Calculated properties

r²SCAN predicts that the (3 2 1) surface of Mg₅In₂Ga intermetallic (I4/mcm) has a γ_surf of 0.64 J/m2.